HSE06 on r2SCAN geometries predicts that a Zn atom (bonded to 4 O at 1.98 to 2.09 Å) in amorphous 2:2:1 indium-gallium-zinc oxide (no defects, quench #8) (remark: such values missed their lab check; a learned potential made the glass) has a ⁶⁷Zn quadrupolar coupling constant C_Q of 17.1 MHz.